Calculations on MoO2Cl2 on the fluorinated rutile TiO2(110) surface carrying 5.2 terminal and 5.2 bridging F atoms per nm² (0.87 intact molecules per nm²) with ωB97M-V//r2SCAN+rVV10 (remark: not checked against measurements; depends on the slab's thickness; the surface is metastable, as it has a lower form) yield an adsorbate binding energy E_b (more negative = stronger binding) of -0.45 eV.
With HSE06-D3//r2SCAN+rVV10, we obtain for hexafluorobutadiene adsorbed on fluorinated monoclinic ZrO2(-111), with 18.0 F per nm² (0.75 intact molecules per nm²) (remark: not checked against measurements; the surface is metastable, as it has a lower form) an adsorbate binding energy E_b (more negative = stronger binding) of -0.53 eV.
Calculations on HF/hydroxylated wz-ZnO(0001) with a bridging OH coverage of 5.6 nm⁻² (0.92 intact molecules per nm²) with RPBE-D3//r2SCAN+rVV10 (remark: not checked against measurements; the slab has an unscreened polarization field; at best metastable, as a reacted form is lower in r2SCAN+rVV10) yield an adsorbate binding energy E_b (more negative = stronger binding) of -0.37 eV.
With r2SCAN+rVV10, we obtain for InCl3 on clean α-Al2O3(0001) (0.73 intact molecules per nm²) (remark: not checked against measurements; counts from the monomer, though the vapour can be largely dimers) an adsorbate binding energy E_b (more negative = stronger binding) of -5.04 eV.
With RPA@PBEsol//r2SCAN+rVV10, we obtain for ZnEt2 adsorbed on amorphous HfO2 with 6.7 OH per nm² (0.84 intact molecules per nm²) (remark: not checked against measurements; one small patch, and a learned potential made the glass) an adsorbate binding energy E_b (more negative = stronger binding) of -0.70 eV.
Calculations on SiH3CH3(ads) on CoSi(100) with Co/Si termination with RPBE//rev-vdW-DF2 (remark: the same calculation in rev-vdW-DF2 missed its lab check) yield an adsorption energy ΔE_ads (exothermic negative) of -0.52 eV and an energy of formation from CH4(g), SiH4(g) and H2(g) of -0.20 eV.
With rev-vdW-DF2, we obtain for benzene adsorbed on bare Co(0001) (1.19 intact molecules per nm²) (remark: the same calculation in r2SCAN+rVV10 missed its lab check) an adsorbate binding energy E_b (more negative = stronger binding) of -1.56 eV.
Calculations on NH3 adsorbed on α-cristobalite SiO2(101) with 4.9 OCH3 per nm² (coverage 0.61 per nm², intact) with RPBE-D3//r2SCAN+rVV10 (remark: not checked against measurements; distant slab atoms move, so it may depend on the cell's size; at best metastable, as a reacted form is lower in r2SCAN+rVV10) yield an adsorbate binding energy E_b (more negative = stronger binding) of -0.27 eV.
Calculations on ZnEt2 adsorbed on a free monolayer of h-BN (0.74 intact molecules per nm²) with HSE06-D3//r2SCAN+rVV10 (remark: not checked against measurements) yield an adsorbate binding energy E_b (more negative = stronger binding) of -0.52 eV.
With rev-vdW-DF2, we obtain for HCl* on Al-terminated Al3Ta(110) (remark: this method missed its lab check) an adsorption energy ΔE_ads (exothermic negative) of -0.28 eV.
Calculations on HfCl4 adsorbed on bare rutile SnO2(110) (coverage 0.78 per nm², intact) with RPBE-D3//r2SCAN+rVV10 (remark: not checked against measurements; partly dissociated, with a bond stretched by over 18%; depends on the slab's thickness; at best metastable, as a reacted form is lower in r2SCAN+rVV10) yield an adsorbate binding energy E_b (more negative = stronger binding) of -2.39 eV.
Calculations on SiBr3CH3 adsorbed on Si/Ti-terminated C54-TiSi2(131) (axes a < b < c) with r2SCAN+rVV10//rev-vdW-DF2 (remark: the same calculation in rev-vdW-DF2 missed its lab check) yield an adsorption energy ΔE_ads (exothermic negative) of -1.18 eV and an E_f (vs. CH4(g), SiH4(g), HBr(g), H2(g)) of -3.53 eV.
Calculations on BF3/β-Si3N4(0001) with 6.0 NH2 and 6.0 NH per nm² (0.67 intact molecules per nm²) with RPBE-D3//r2SCAN+rVV10 (remark: not checked against measurements) yield an adsorbate binding energy E_b (more negative = stronger binding) of -1.31 eV.
Calculations on Al(iPr-amd)(CH3)2 adsorbed on Al-terminated θ-CuAl2(001) (iPr-amd: N,N'-diisopropylacetamidinate) with optB88-vdW//rev-vdW-DF2 (remark: the same calculation in rev-vdW-DF2 missed its lab check) yield an adsorption energy ΔE_ads (exothermic negative) of -1.17 eV and an E_form using solid Al and CH4, NH3 and H2 gases as references of 5.19 eV.
Calculations on SiH2Cl2 adsorbed on Si(111), with one CH3 on each top Si atom (coverage 0.87 per nm², intact) with HSE06-D3//r2SCAN+rVV10 (remark: not checked against measurements) yield an adsorbate binding energy E_b (more negative = stronger binding) of -0.31 eV.
Calculations on TiCl4 adsorbate on a clean RuAl(110) substrate (1.00 intact molecules per nm²) with rev-vdW-DF2 (remark: the same calculation in r2SCAN+rVV10 missed its lab check; partly dissociated, with a bond stretched by over 18%; at best metastable, as a reacted form is lower in r2SCAN+rVV10) yield an adsorbate binding energy E_b (more negative = stronger binding) of -2.75 eV.
With r2SCAN+rVV10//rev-vdW-DF2, we obtain for Mo(CH2CHCHCH2)3 on Mo(110) (remark: the same calculation in rev-vdW-DF2 missed its lab check; some starts fell apart, so it may be short-lived) an adsorption energy ΔE_ads (exothermic negative) of -6.93 eV and an energy of formation from Mo(s), CH4(g) and H2(g) of 8.54 eV.
With HSE06-D3//r2SCAN+rVV10, we obtain for MoO2Cl2 adsorbed on bare bixbyite-structured Y2O3(111) (0.52 intact molecules per nm²) (remark: not checked against measurements; partly dissociated, with a bond stretched by over 18%; at best metastable, as a reacted form is lower in r2SCAN+rVV10) an adsorbate binding energy E_b (more negative = stronger binding) of -3.50 eV.
With ωB97M-V//r2SCAN+rVV10, we obtain for atomic F adsorbed on Si0.5Ge0.5(100)-(2×1), with one Cl on each dimer atom (coverage of 0.82 × 10¹⁴ cm⁻²) (remark: not checked against measurements; one random arrangement of the alloy; a bond of the surface opens) an adsorbate binding energy E_b (more negative = stronger binding) of -4.00 eV and an E_ads (vs. ½ F2) of -3.18 eV.
With vdW-DF2, we obtain for EtOH/Pt(111) (clean surface) (0.94 intact molecules per nm²) (remark: the same calculation in r2SCAN+rVV10 missed its lab check) an adsorbate binding energy E_b (more negative = stronger binding) of -0.52 eV.
With ωB97M-V//r2SCAN+rVV10, we obtain for NH3 adsorbed on Ge(111), with one H on each top Ge atom (coverage 0.80 per nm², intact) (remark: not checked against measurements) an adsorbate binding energy E_b (more negative = stronger binding) of -0.19 eV.
With HSE06-D3//r2SCAN+rVV10, we obtain for HF adsorbate on non-crystalline InGaZnO4 with an areal density of 6.9 OH groups per nm² (0.86 intact molecules per nm²) (remark: not checked against measurements; one small patch, and a learned potential made the glass; the surface is metastable, as it has a lower form; at best metastable, as a reacted form is lower in r2SCAN+rVV10; a bond of the surface opens) an adsorbate binding energy E_b (more negative = stronger binding) of -0.94 eV.
Calculations on Si2Cl6 adsorption on hydroxylated hexagonal La2O3(0001), OH coverage 10.0 nm⁻² (0.83 intact molecules per nm²) with ωB97M-V//r2SCAN+rVV10 (remark: not checked against measurements; one of several forms of this termination; the surface is metastable, as it has a lower form; at best metastable, as a reacted form is lower in r2SCAN+rVV10; a bond of the surface opens) yield an adsorbate binding energy E_b (more negative = stronger binding) of -2.67 eV.
Calculations on CH3* on Rh(111) at an acac precoverage of 1.9 nm⁻² (1.57 nm² cell, acac: acetylacetonate) with optB88-vdW//rev-vdW-DF2 (remark: the same calculation in rev-vdW-DF2 missed its lab check on clean surfaces) yield an adsorption energy ΔE_ads (exothermic negative) of -2.11 eV.
Calculations on atomic I adsorbed on Al-terminated Al3Ti(110) with r2SCAN+rVV10//rev-vdW-DF2 (remark: the same calculation in rev-vdW-DF2 missed its lab check) yield an adsorption energy ΔE_ads (exothermic negative) of -2.75 eV and a formation energy w.r.t. HI(g) + H2(g) of -1.65 eV.
Calculations on MoI4 adsorbed on Si-terminated tetragonal MoSi2(112) with rev-vdW-DF2 (remark: this method missed its lab check; some starts fell apart, so it may be short-lived) yield an adsorption energy ΔE_ads (exothermic negative) of -3.43 eV and an energy of formation from Mo(s), HI(g) and H2(g) of -4.38 eV.
Calculations on Hf(NMe2)4 adsorbed on bare cubic TaN(100), distorted (coverage 0.65 per nm², intact) with r2SCAN+rVV10 (remark: this method missed its lab check; the thin slab distorts; the surface is metastable, as it has a lower form) yield an adsorbate binding energy E_b (more negative = stronger binding) of -4.03 eV.
Calculations on BMe3 adsorbed on bare CoSi2(111), ending in a Si-Co-Si trilayer (0.91 intact molecules per nm²) with vdW-DF2 (remark: not checked against measurements) yield an adsorbate binding energy E_b (more negative = stronger binding) of -0.36 eV.
With optB88-vdW//rev-vdW-DF2, we obtain for Al(CH3)3* on acac-precovered NiAl(110) (mixed Al–Ni termination, 1.2 acac ligands/nm²) (1.64 nm² cell, acac: acetylacetonate) (remark: the same calculation in rev-vdW-DF2 missed its lab check on clean surfaces) an adsorption energy ΔE_ads (exothermic negative) of -1.09 eV.
With r2SCAN+rVV10, we obtain for SiMe3(OMe) adsorbed on bare TiN(100) (coverage 0.86 per nm², intact) (remark: this method missed its lab check) an adsorbate binding energy E_b (more negative = stronger binding) of -1.03 eV.
Calculations on CH3NHCH2CH2N(CH3)CH3(ads) on NiSi(111) with Ni/Si termination with rev-vdW-DF2 (remark: this method missed its lab check) yield an adsorption energy ΔE_ads (exothermic negative) of -1.87 eV and an energy of formation from CH4(g), NH3(g) and H2(g) of 3.12 eV.
Calculations on TiCl4 adsorbed on hydroxylated MgO(111), with 13.1 bridging OH per nm² (1.09 intact molecules per nm²) with HSE06-D3//r2SCAN+rVV10 (remark: not checked against measurements; a bond of the surface opens) yield an adsorbate binding energy E_b (more negative = stronger binding) of -2.38 eV.